First-principles data

LaAu2Ga [P63/mmc] by r²SCAN → plasma frequency ωp 4.79 eV, rms Fermi velocity ⟨v_F²⟩^(1/2) 5.83 ×10⁵ m/s, product of resistivity and mean free path 14.0 ×10⁻¹⁶ Ω m², smallest principal plasma frequency 3.34 eV, largest principal value of ωp 5.37 eV, ρλ product along the best axis 11.7 ×10⁻¹⁶ Ω m²
C13H13Cl3CuN4O2 [P-1] by r2SCAN+rVV10 → N 2p orbital occupancy per atom 3.4, N 2p-band center vs. VBM (occupied states) -5.72 eV, H 1s orbital occupancy per atom 0.5, H 1s-band center vs. VBM (occupied states) -6.65 eV, Cl 3p orbital occupancy per atom 5.6, Cl 3p-band center vs. VBM (occupied states) -1.68 eV